First-principles data

quartz (SiO₂) (space group P3₂21), Hf dopant on a Si site complexed with H at an interstitial site, charge 0, spin 1/2, about C1 symmetry, nucleus: H with 6 O at 2.30 to 2.53 Å and 1 Hf at 2.34 Å, part of the defect and with the most spin; hybrid DFT (HSE06) (remark: this charge is never the stable one); ¹H principal hyperfine coupling constant (smallest in magnitude): 1391 MHz; ¹H A-tensor principal component of second-largest magnitude: 1393 MHz; ¹H principal hyperfine coupling constant (largest in magnitude): 1407 MHz
diamond cubic Si (space group Fd-3m), interstitial Ti, charge +1, spin 3/2, about Td symmetry, nucleus: Si with 4 Si at 2.36 Å, 8.06 Å from the atom with the most spin, mean of 24 alike; r²SCAN on HSE06 geometries (remark: the isotropic part lacks core polarization); Si-29 contact hyperfine constant: -1.49 MHz; ²⁹Si dipolar hyperfine coupling T (A∥ = a_iso + 2T): -0.05 MHz
amorphous In-Ga-Zn oxide (In:Ga:Zn = 2:1:1), O atom (bonded to 1 Ga and 2 Zn; 2.91 Å from the defect) at an O vacancy holding one H (charge +1; as H on metal; the missing O was bonded to 3 In and 1 Zn; nearest metals Zn at 1.9 Å, In at 2.1 Å, In at 2.5 Å, In at 2.6 Å and Zn at 3.5 Å); LAK on r²SCAN geometries (remark: such values missed their lab check; a learned potential made the glass; the sign means little, as η is near 1); NQCC C_Q for ¹⁷O: -4.27 MHz
surface step CH₃CN* + O* → CH₂CN* + OH* on the (110) face of molybdenum; rev-vdW-DF2; C-H bond length in the transition state (breaking bond): 1.55 angstrom; dTS(H-O), forming bond: 1.14 angstrom; absolute value of the transition-state imaginary frequency, frozen slab: 954 1/cm; Bader charge on the adsorbate in the transition state (net): -2.09 e; zero-point vibrational energy correction to the forward reaction barrier: -0.16 eV
gas-phase formation of MoH(O)₂F and BH₂F from MoO₂F₂ and BH₃ via ligand exchange; PBE0-D3(BJ)//ωB97X-D3(BJ) (remark: not checked against measurements); ΔH_rxn at 298 K: -24.2 kJ mol⁻¹
aqueous-phase scission of the silicon–oxygen bond in Si(OH)₂F-OSiH₃ (a molecular model for SiO₂) by H₂SO₄, microsolvated by 3 additional H2O, c(preassociated etchant) = 1 mol/L, associative path; ωB97M-V/C-PCM//B3LYP-D4 (remark: this method missed its lab check); free energy of the pre-reaction complex with respect to the isolated reactants at 25 °C: 17.2 kJ mol⁻¹; relative Gibbs energy of TS1 (Si-O formation, 25 °C, separated reactants taken as zero): 31.9 kJ mol⁻¹; relative Gibbs energy of intermediate 1 (adduct, 25 °C, separated reactants = 0): 28.5 kJ mol⁻¹; relative Gibbs energy of TS2 (hydrogen transfer, 25 °C, separated reactants as zero): 76.1 kJ mol⁻¹; second-intermediate free energy referenced to the free reactants (adduct, 25 °C): 66.1 kJ mol⁻¹; TS3 free energy vs. free reactants (Si-O bond rupture, 25 °C): 63.2 kJ mol⁻¹
gaseous LaCp, name: (cyclopentadienyl)lanthanum; binary-encounter-Bethe (BEB) theory on Hartree-Fock orbitals with an ωB97M-V threshold (remark: not checked against measurements; its ionization threshold is unsure; Hartree-Fock's electronic state may differ from DFT's; a ground state's spin is unsure; spin-contaminated); electron-impact ionisation rate coefficient for Maxwellian electrons at kT = 2 eV: 9.2e-15 m³/s; electron-impact ionisation rate coefficient for Maxwellian electrons at kT = 3 eV: 2.8e-14 m³/s; electron-impact ionisation rate coefficient for Maxwellian electrons at kT = 5 eV: 8.2e-14 m³/s; electron-impact ionisation rate coefficient for Maxwellian electrons at kT = 10 eV: 2.3e-13 m³/s
reaction of [Ga(H₂O)₆]³⁺ with C₂H₃O₂⁻ in water to give [Ga(C₂H₃O₂)(H₂O)₅]²⁺ and H₂O, ligand, in any protonation state: acetate; ωB97M-V/SMD//B3LYP-D4 with no outer waters (remark: this method missed its lab check; the method's mean absolute error on like measurements is 8.1 log units); log₁₀ K_bind (25 °C): 14.3; standard Gibbs free energy of reaction at 25 °C: -81.8 kJ mol⁻¹
InGaZnO₄ in the amorphous phase, O atom (bonded to 1 In, 1 Ga and 2 Zn; to 1 In, 1 Ga and 1 Zn without the defect; 2.37 Å from the defect) at an O vacancy holding one H (charge +1; as H on metal; the missing O was bonded to 1 Ga and 2 Zn; nearest metals Zn at 1.9 Å, Zn at 2.1 Å, Ga at 2.1 Å, Zn at 2.8 Å and In at 3.3 Å); HSE06 on r²SCAN geometries (remark: such values missed their lab check; a learned potential made the glass; includes a lasting rearrangement of the glass); NQCC C_Q for ¹⁷O: -2.42 MHz
H-covered Si(001)-2×1, with one P atom as the first atom's partner in its dimer, reaction H* + H* → H2(g) (recombinative desorption) at neighbouring atoms of two dimers in one row (Si-H and Si-H), no H on P, 2.36 nm² cell; transition-state theory on r²SCAN+rVV10 (remark: this method missed its lab check on barriers); log10 of the rate coefficient for crossing the barrier, in s⁻¹, at 400 °C: -3.0; log10 of the rate coefficient for crossing the barrier, in s⁻¹, at 600 °C: 0.9; log10 of the rate coefficient for crossing the barrier, in s⁻¹, at 800 °C: 3.5; log10 of the rate coefficient for crossing the barrier, in s⁻¹, at 1000 °C: 5.2
tetragonal intermetallic Hf₂Ni₂Sn (space group P4₂/mnm), structure optimized with r2SCAN; r²SCAN + spin-orbit coupling + Boltzmann transport with a constant relaxation time (remark: the same calculation in r2SCAN missed its lab check on Hall coefficients for a constant mean free path; the mean Hall coefficient's sign depends on the scattering that is assumed); ordinary RH at 295 K (H ∥ a, low-field limit, negative if electron-like): 1.62 ×10⁻¹⁰ m³/C; low-field ordinary Hall coefficient RH at 295 K for B ∥ c: 15.2 ×10⁻¹⁰ m³/C; direction-averaged ordinary low-field Hall coefficient RH at 295 K (negative for electrons): 6.15 ×10⁻¹⁰ m³/C
gaseous PdO2, name: palladium dioxide; ωB97M-V//ωB97X-D3(BJ) (remark: not checked against measurements; a ground state's spin is unsure; spin-contaminated); IP_vert: 10.09 eV; adiabatic ionization energy: 10.04 eV; adiabatic electron affinity: 2.99 eV; anion VDE: 3.00 eV
Se on S's site in free-standing monolayer MoSSe (Janus 2H); r²SCAN+rVV10 (remark: not checked against measurements); formation energy in the 0 charge state from solid Se and α-S: 0.31 eV
Rh(111) surface reaction step AlH₃(s) + RhCl₃(s) → AlH₃Cl(s) + RhCl₂(s), with (s) denoting an adsorbed surface species; RPBE//rev-vdW-DF2 (remark: the barrier may be far too high, as the path may not begin at the reactant's lowest pose); Ea relative to separately adsorbed reactants: 0.66 eV
NH₂/NH-terminated β-Si₃N₄(0001) (6.0 NH₂ nm⁻², 6.0 NH nm⁻²), band of the skeletal bend at CH bonded to two C and Hf (mixed with the skeletal bend at Hf bonded to five C and three N; bend of CH bonded to two C and Hf; the higher in wavenumber of 2 such; 2 modes per cell) at the reacting site after the step N-H* + HfCp(NMe2)3 → N-Hf(C5H5)(NMe2)2* + HNMe2, simulation cell of 1.5 nm²; DFT-PBEsol (remark: not checked against measurements; the product may have lower forms; rough, from few k-points); IR intensity per cell summed over both in-plane directions: 1.8 km/mol
polar orthorhombic (Pca21) Hf0.5Zr0.5O2 with Ce on 6.25% of the cation sites, (111) film at +1% biaxial strain, one quasi-random Hf15Zr15Ce2O64 cell; r²SCAN+rVV10; volume per cation site: 34.41 Å³; mean polar displacement of the anions from their fluorite sites: 0.271 angstrom; half the trace of the in-plane stress tensor (tensile positive): 3.8 GPa
CH₃CCHCCH₃(ads) on θ-CuAl₂(001) (Al-term., 10.9 O/nm² preadsorbed), A = 1.46 nm²; rev-vdW-DF2 (remark: the surface itself rearranges; the layer has a lower arrangement that the search missed; may include a further rebuilding of the surface); minimum adsorbate–surface C–Al distance: 1.95 angstrom; maximum C–C bond distance in the adsorbate: 1.54 angstrom
an isolated pair of neutral Ar and W atoms, lowest electronic state found, spin-unrestricted; scalar-relativistic r²SCAN; ⟨S**2⟩ at r = 2.2 Å: 12.01; ⟨S**2⟩ at r = 2.4 Å: 12.01; ⟨S**2⟩ at r = 2.6 Å: 12.01; ⟨S**2⟩ at r = 2.8 Å: 12.01; ⟨S**2⟩ at r = 3 Å: 12; ⟨S**2⟩ at r = 3.25 Å: 12
In-Ga-Zn oxide (amorphous, 4:1:1 metal atomic ratio), O atom (bonded to 3 In and 1 Ga; 2.79 Å from the defect) at an O vacancy (charge 0; the missing O was bonded to 4 In; nearest metals In at 1.7 Å, In at 1.9 Å, In at 2.4 Å, In at 2.7 Å and In at 3.5 Å); DFT (r2SCAN) (remark: not checked against measurements; a learned potential made the glass; with the core hole its sign may differ); initial-state O 1s core-level shift (CLS) from the mean O binding energy in the defect-free film: 0.62 eV; ΔEB(O 1s, initial state) with respect to the same site in the defect-free cell: 0.29 eV
isolated neutral F–Y diatomic system, screened-to-unscreened ratio of the internuclear potential, for the lowest state found; scalar-relativistic r²SCAN (remark: not checked against measurements); screening function χ at an internuclear separation of 1 Å: 0.00939; screening function χ at an internuclear separation of 1.1 Å: 0.00602; screening function χ at an internuclear separation of 1.2 Å: 0.00355; screening function χ at an internuclear separation of 1.3 Å: 0.00170; screening function χ at an internuclear separation of 1.4 Å: 0.000302; screening function χ at an internuclear separation of 1.5 Å: -0.000733
ring opening of adsorbed cyclo[CCCHCHCH] to CCHCHCHC* on Ru(101̄1); RPBE//rev-vdW-DF2 (remark: no saddle, as the path falls straight to the products); activation energy along the proposed path, from the adsorbed reactant: 0.42 eV
In₂O₃ in the amorphous phase, In atom (bonded to 4 O; 3.99 Å from the defect) at an O vacancy holding one H (charge +1; as H on metal; the missing O was bonded to 4 In; nearest metals In at 1.9 Å, In at 2.2 Å, In at 2.3 Å, In at 2.5 Å and In at 3.7 Å); DFT (r2SCAN) (remark: not checked against measurements; a learned potential made the glass; without the cell's charged background, about 0.2 eV higher per unit of positive charge; with the core hole its sign may differ); initial-state In 1s core-level shift (CLS) from the mean In binding energy in the defect-free film: -0.24 eV; ΔEB(In 1s, initial state) with respect to the same site in the defect-free cell: 0.01 eV
gaseous (cyclopentadienyl)indium (InCp), C atom (bonded to H, 2 C and In; one of 5 alike), isolated, in vacuum; r²SCAN ΔSCF on r²SCAN+rVV10 geometries (remark: its lab check passed, but lacked some of these elements); C 1s ionization potential (IP, relative to vacuum, aligned to one experimental line): 289.87 eV; shift in C 1s core ionisation energy relative to carbon attached to 4 H in CH₄ gas: -0.97 eV; C 1s initial-state shift vs. C bound to 4 H in CH₄(g): 0.61 eV; final-state contribution to the C 1s core-level shift relative to C bonded to 4 H in gas-phase CH₄: -1.58 eV
m-ZrO₂, F dopant on an O site complexed with a N dopant on an O site, most stable configuration of each charge state; DD-r²SCAN (remark: the supercell may bias an open shell's anisotropy; unreliable, as a carrier is only weakly bound; not checked against measurements); gradient of formation energy against tensile biaxial strain, (001) plane, charge -1, p-type limit (EF at VBM): -79 meV/%; strain derivative of the defect formation energy under uniaxial tension along [100], charge state -1, Fermi level at the VBM: -89 meV/%